Calculated properties

Formula & Symmetry & System & Functional & Remark & Total energy with respect to the Cm configuration with 67% unlike-atom pairs [meV per atom] \\
\hline
Mg$_{2}$AgGaTe$_{3}$Se & P1, no. 1 & - & CAM-B3LYP & doubtful: it includes the strain energy of another functional's geometry & 11.55 \\
CuAg$_{2}$NbS$_{3}$Te & Cm, no. 8 & Cm ordering, 50% unlike pairs & PET-MAD-S 1.6 (machine-learned potential) & - & 14.11 \\